Computed values

We ran DD-PBE0 on H at an interstitial site in amorphous In-Al-Zn oxide (In:Al:Zn = 3:1:2 at. ratio) (independent structural model 2 with 154 atoms) (remark: a learned potential made the glass; not checked against measurements) and found that its (+1/-1) CTL below the CBM (minimum-energy site for each charge, hydridic H only at -1) is -0.54 eV and its E_CBM − ε(+1/-1), each charge state in its own ground-state site is -0.14 eV.

When the reaction Y* + 3 F* + Hacac(g) → YF2(acac)(g) + HF(g) at the added Y atom (originally bonded to 6 F) on YF₃(010) with an extra YF₃ formula unit (periodic surface cell, 1.66 nm² in area) is calculated with HSE06-D3(BJ)//r²SCAN+rVV10 (remark: r2SCAN+rVV10 missed its lab check on which materials etch), the net reaction energy per atom removed is 2.47 eV.

We ran PBEsol ΔSCF on r²SCAN+rVV10 geometries on a surface O atom (bonded to Al, and to Si of the adsorbate; level with the adsorbate-free surface's top heavy atom) beside the adsorbed product of the step O-H* + SiMe3(NMe2) → O-SiMe3* + HNMe2 on hydroxylated α-Al₂O₃(0001) surface with 5.1 terminal and 5.1 bridging OH groups per nm² (θ = 0.73 nm⁻²) (remark: its lab check passed, but had no case like this; the product may have lower forms) and found that its binding energy E_b of the oxygen 1s level with respect to the vacuum level of the surface without adsorbates (calibrated to one measured line) is 536.04 eV and its O 1s core-level shift with respect to the substrate line is -0.47 eV.

We ran RPBE ΔSCF on r²SCAN+rVV10 geometries on a C atom (bonded to 2 H, N and C) of intact adsorbed BuNH2 on clean W(110) surface (θ = 0.88 nm⁻²) (remark: its lab check passed, but had no case like this) and found that its E_B(C 1s) (E_F = 0, calibrated to one experimental line) is 285.95 eV.